Calculated properties

* GaAs(110) with an AlGaN2(100) [wurtzite (11-20)] overlayer: r2SCAN+rVV10 with HSE06 band edges valence band discontinuity ΔE_v (positive if higher in AlGaN2) -2.06 eV, conduction band discontinuity ΔE_c (positive if higher in AlGaN2) 1.02 eV
* Fm-3m Na2S(111) on P63/mmc BN(0001): r2SCAN+rVV10 with HSE06 band edges valence band discontinuity ΔE_v (positive if higher in Na2S) 2.03 eV, conduction band discontinuity ΔE_c (positive if higher in Na2S) 0.101 eV
* I41/amd NbBO4(100) on F-43m GaAs(110): r2SCAN+rVV10 with HSE06 band edges valence band discontinuity ΔE_v (positive if higher in NbBO4) -3.43 eV, conduction band discontinuity ΔE_c (positive if higher in NbBO4) -0.429 eV
* BiSe2(100) with an As2Se3(010) overlayer: r2SCAN+rVV10 with HSE06 band edges valence band discontinuity ΔE_v (positive if higher in As2Se3) -0.254 eV, conduction band discontinuity ΔE_c (positive if higher in As2Se3) 0.767 eV